Calculated properties

Sr2Ni2GeN in Immm, #71 was studied in DFT (r2SCAN), where its minimum Ni–N interatomic distance equals 1.80 Å, its minimum Ni–Ge interatomic distance equals 2.37 Å and its minimum Sr–N interatomic distance equals 2.64 Å.